First-principles data

According to r²SCAN, IrCu₅ (R32, no. 155) has a volume per atom of 12.1 A^3/atom.
According to r²SCAN, Ba₅In (P4/mmm, no. 123) has a density of states within about 0.2 eV of the Fermi energy of 1.431 states/eV per atom.
At the PBEsol level, NaGaCl3Br (Cm) (Cm order with 50% unlike pairs) (remark: doubtful: a label or description may not fit the structure that was computed) shows a calculated E_g of 3.74 eV.
According to PBEsol, Sc₃Al (Pm3̄m, no. 221) has a density of states within about 0.2 eV of the Fermi energy of 1.392 states/eV per atom, a mean Fermi velocity ⟨v_F⟩ of 2.315 10⁵ m/s, a G_VRH of 45.26 GPa, a polycrystalline Young's modulus (Hill) of 111.1 GPa, a c11 of 112.8 GPa and a c12 of 45.63 GPa.
According to BEEF-vdW, FeCo₂Pb (Fm3̄m, no. 225) (on the lattice of FeCo2Ga) has a density of states within about 0.2 eV of the Fermi energy of 1.516 states/eV per atom, a mean Fermi velocity ⟨v_F⟩ of 1.713 10⁵ m/s, a spin polarization near E_F of -76.71 %, a c11 of 306.7 GPa, a c12 of 332.2 GPa and a c44 of 97.79 GPa.
At the LDA level, Y₃Fe₂Au (P4/mmm, no. 123) (remark: doubtful: the cell's symmetry or starting geometry may have kept it from a lower structure) shows a total magnetic moment per atom of 0.56 μB per atom.
At the evGW@r²SCAN level, CuNbO₃ (P2₁/c, no. 14) (+1% biaxial strain in the (001) plane) shows a threshold energy for strong absorption (10 per micrometer) of 2.032 eV, a spectral reflectance at 589 nm of 30.78 %, a RI at 589 nm of 3.403, an extinction coefficient at 589 nm of 0.528, a RI at 193 nm of 2.483 and an extinction coefficient at 193 nm of 1.330.
At the r²SCAN level, Pd₂Ge (P4/nmm, no. 129) (-1.2% biaxial strain in the (001) plane) shows a volume per atom of 15.3 A^3/atom.
At the PBEsol level, La3In4Ge2 (C2/m) shows a density of states within about 0.2 eV of the Fermi energy of 0.405 states/eV per atom, a G_VRH of 36.69 GPa, a polycrystalline Young's modulus (Hill) of 91.24 GPa, a Poisson's ratio (Voigt–Reuss–Hill average) of 0.243, a polycrystalline P-wave velocity of 3.909 km s⁻¹ and an aggregate shear-wave velocity V_S of 2.276 km s⁻¹.
According to r²SCAN, Ir3Fe (P63/mmc) (remark: not the ground state) has a total magnetic moment per atom of 0.80 μB per atom.
According to r²SCAN+SOC, ErCuO3 (R-3c) (remark: not the ground state; doubtful) has a total magnetic moment per atom of 0.59 μB per atom.
At the PBEsol level, SrCaFeN₂ (C2/m, no. 12) (-0.75% uniaxial strain along [100]) shows a volume per atom of 16.9 A^3/atom.